## Si(100)-(2×1) passivated with one Br per dimer atom (two per dimer), etch step (*Si)2SiBr2 + Br2(g) → (*Si)SiBr3 + *SiBr (Br2 breaking the Si-Si back bond; once the site has reacted with 1 Br2), simulation cell with a 1.18 nm² cross-section parallel to the surface
r²SCAN+rVV10 results
remark: includes the strain of a crowded layer; one ligand starts as a bridge to another atom; other bonds change too
zero-point correction to the reaction energy (from the separated reactants to the product): 0.01 eV